Calculated properties

Within PBEsol on HSE06 geometries, Ta_Ti in rutile (O₂Ti) (charge 0, spin 1/2, about C2v symmetry, nucleus: Ti with 6 O at 1.93 to 2.00 Å, 3.56 Å from the atom with the most spin, mean of 2 alike) (remark: hardly checked against measurements for such a metal; the defect's images may have set the spin's place; much of the isotropic part may be the PAW potential's error; the orbital term is left out, and may be large) is found to have an A_iso(⁴⁷Ti) of -0.88 MHz.
Within HSE06, the (Ti_Mg + B_Mg) complex in MgO (Fm-3m) (charge +2, spin 1/2, about C1 symmetry, nucleus: Ti with 6 O at 1.97 to 2.15 Å, part of the defect and with the most spin) (remark: transition-metal guests' couplings missed their lab check; much of the isotropic part may be the PAW potential's error; the orbital term is left out, and may be large) is found to have an A_iso(⁴⁷Ti) of 43.9 MHz.